DFT results

When tetragonal FeV4Te4 (space group I4/m, no. 87) is calculated with PBEsol, the V/N is 19.3 A^3/atom.
When rhombohedral silver antimony ditelluride (AgSbTe2) (space group R-3m, no. 166) is calculated with HSE06 (remark: doubtful: it includes the strain energy of another functional's geometry), the energy difference ΔE with respect to the Amm2 phase is -120.3 meV/atom.
We ran r2SCAN on triclinic BiIn2Cu2Co2Sb (space group P1, no. 1) and found that its mean density of states in a window of roughly ±0.4 eV centred on EF is 0.546 states/eV per atom.
When hexagonal GaIn2Mg3Ba3 (space group P-62m, no. 189) (+2% biaxial strain in the (11-20) plane) is calculated with r2SCAN, the lattice parameter a is 8.261 Å, the lattice parameter c is 5.189 Å, the ρ is 4.333 g/cm^3, the mean nearest-neighbour distance is 3.252 Å, the distance from barium to the closest atom in its first coordination shell is 3.421 Å and the longest Ba–X distance (X = first-shell neighbor) is 4.325 Å.